Calculated properties

Crystal; Case; Functional; Remark; out-of-plane polar offset Δz(cation–anion) at cation plane 8 [Å]
short-circuited TaN(111)/Hf₀.₅Zr₀.₅O₂(001)/TaN(111) capacitor with a polar Pca2_1 film and Ta-terminated electrodes; 8 cation planes thick, ordered alloy, rock-salt TaN strained to fit the film, abrupt single-domain model, polarization counted from cubic fluorite, with 1/2 O added and 1/2 H added for each outermost cation at its top interface, polarized toward the top interface, planes counted from the interface that the polarization points away from; r2SCAN+rVV10; "not checked against measurements; an electrode reconstructed"; 0.33